Computed values

Crystal & Case & Method & Result \\
\hline
clean Si(001)-(2×1) with one subsurface Ge atom just below the reaction site & reaction SiH3CH3(g) → SiH2CH3* + H* (dissociative adsorption) at the two atoms of one dimer (bare Si and bare Si), 2.36 nm² cell & r²SCAN+rVV10 & length of the newly formed Si-Si bond in the product 2.34 Å; r(H-Si), bond formed, in the product geometry 1.49 Å \\
Si(100)-(2×1) with two H per dimer, one on each dimer atom & reaction Si-H* + Si2Cl6 → Si-Si(SiCl3)Cl2* + HCl, 1.18 nm² cell & r²SCAN+rVV10 & length of the new Si-Si bond in the product 2.34 Å \\